Q: What does r²SCAN give for GaIrZr4 (P4/mcc)?
A: The shear modulus is 26 GPa and the Young's modulus is 72 GPa.

Task: estimate the r2SCAN+U result for CrAgO4 (P-1).
Answer: largest atomic moment 0.38 μB, magnetisation 0.00 T and lead of parallel spins over the best other order -32 meV per magnetic atom